First-principles data

## W<sub>2</sub>Al<sub>2</sub>S<sub>7</sub>O [Imm2]
hybrid DFT (HSE06) results
remark: doubtful: the cell and its end members may not have kept one structure
ΔH<sub>mix</sub> relative to WAlO<sub>4</sub> (Cmmm) and WAlS<sub>4</sub> (Cmmm): 18.50 meV/atom